formula, space group, functional, bulk modulus B [GPa]
Ta2V2CN, P3m1, PBEsol, 255